| Crystal | Space group | Case | Theory | Remark | Result |
|---|---|---|---|---|---|
| Al4YLi | P-3m1 | - | DFT (PBEsol) | - | density of states N(E) averaged over approximately EF ± 0.4 eV 0.424 states/eV per atom; Voigt–Reuss–Hill shear modulus 39.76 GPa; E_VRH 99.18 GPa; second-order elastic constant C11 135.6 GPa; second-order elastic constant C12 36.55 GPa; second-order elastic constant C13 32.64 GPa |
| LaNi4In | F-43m | - | DFT (r2SCAN) | - | lowest q = 0 optical phonon frequency ν_opt (minus sign if imaginary) 97.54 cm⁻¹ |
| ordered ZnSi0.5Ge0.5N2 | Pc | - | DFT (PBEsol) | - | B0 194 GPa |
| Co5Cu | P-62m | - | hybrid DFT (HSE06) | - | magnetic moment per atom 1.6 Bohr magnetons per atom |
| Ag2BaSiS4 | I-42m | - | hybrid DFT (HSE06) | - | volume 23 Å³ per atom |
| AgZrGe2 | P4/nmm | - | MACE-MPA-0 (machine-learned potential) | - | B0 125 GPa |
| ZnCd6S2Se5 | R3m | - | hybrid DFT (HSE06) | - | enthalpy of formation -0.8 eV atom⁻¹ |
| Al6Si5 | R-3c | -0.8% equibiaxial strain in (0001) | DFT (r2SCAN) | - | lowest q = 0 optical phonon frequency ν_opt (minus sign if imaginary) 71.01 cm⁻¹ |
| Al3V2 | C2/m | [001] axis strained uniaxially by -2% | hybrid DFT (HSE06) | - | volume 14 Å³ per atom |
| Al4YAg | Immm | - | SG4 | - | enthalpy of formation -0.2 eV atom⁻¹ |
| PtMg3Si3Ge2 | P-62m | - | DFT (PBEsol) | - | lowest q = 0 optical phonon frequency ν_opt (minus sign if imaginary) 48.34 cm⁻¹ |
| ordered Hf0.5Ti0.5Te2 | P2/m | under 3 GPa | rVV10 | without LO-TO splitting | top zone-centre optical mode 244 cm⁻¹ |
| GeS2 | I-42d | -1.5% equibiaxial strain in (001) | hybrid DFT (HSE06) | - | lattice strain Δd/d0 of the (001) planes 1.565 % |
| HgBa2O2Cl2 | C2/m | constrained to the Sr2HgO2Cl2 lattice | GW (G0W0@PBE) | - | calculated E_gap 5.5 eV |
| ordered Mg0.75Hg0.25S0.75Se0.25 | Cm | - | AM05 | - | conduction-band effective mass 0.19 m₀ |
| YGdO2F2 | C2/m | - | BEEF-vdW | doubtful: it includes the strain energy of another functional's geometry | mixing enthalpy with respect to R-3m GdOF and R-3m YOF 2.118 meV atom⁻¹ |
| GaCuPtLa | R3m | - | hybrid DFT (HSE06) | - | volume 21 Å³ per atom |
| PdAgP | F-43m | - | hybrid DFT (HSE06) | - | enthalpy of formation -0.1 eV atom⁻¹ |
| TaGaSe4 | P2/c | constrained to the InTaSe4 lattice | DFT (PBEsol) | doubtful: the gap is so narrow that the bands may be crossed or inverted | calculated Eg^dir 0.434 eV |
| ScGe2GaSe5 | P3m1 | - | r2SCAN+rVV10 | - | volume 23 Å³ per atom |
| ordered Ba0.5Sr0.5C2 | P-1 | - | DFT (LDA) | doubtful | hole effective mass (harmonic mean over directions) 2.094 m₀ |
| Lu2C3N6 | R-3c | +1.6% uniaxial strain along [1-100] | hybrid DFT (HSE06) | - | calculated E_gap 5.4 eV |
| ZnBeSe2 | Cm | - | DFT (r2SCAN) | - | εs 9 |
| AlGa5InAs7 | R3m | - | DFT (PBEsol) | doubtful: the gap is so narrow that the bands may be inverted | conduction-band effective mass 0.03 m₀ |